{"compound": "Pr1 S3 Yb1", "space_group": "Cmcm, orthorhombic", "method": "DFT (r2SCAN)", "max. spin moment in a sphere (excl. Pr-4f moments) [μ_B]": 0.72, "total energy of the lowest non-AM ordering minus that of the lowest AM ordering [meV per magnetic atom]": -17}